Simulation summary

formula; space group; theory; formation enthalpy [eV per atom]
Ce₂WMoN₆; No. 14; r2SCAN; -1.16
Cd₂Sn₃O₈; No. 12; r2SCAN; -1.66
La₂AlSn; No. 11; r2SCAN; -0.72
Dy₆SeO₁₂; No. 148; r2SCAN; -3.28
La₈Mg₃Co₂; No. 12; r2SCAN; 0.00
Bi₄CoFe₃O₁₂; No. 1; r²SCAN+U; -1.46
Rh4Ga3Ge; P4/mmm; r2SCAN; -0.61
La₂PN₄; No. 62; r2SCAN; -1.30
V2Pd9Ag; P4/mmm; r2SCAN; -0.21
Ag₂PbNpI₈; No. 2; r²SCAN+U; -0.75
K₂SnSbH; No. 11; r²SCAN+rVV10; -0.42
NaBa₂CeF₈; No. 119; r²SCAN+U; -4.05
Li₂PuMo₂O₁₀; No. 2; r²SCAN+U; -2.27
NaCaLuH₆; No. 174; r2SCAN; -0.61
SbNSe; No. 14; r²SCAN+rVV10; -0.09
AgAuF₄ (silver tetrafluoroaurate); No. 15; r²SCAN+rVV10; -1.25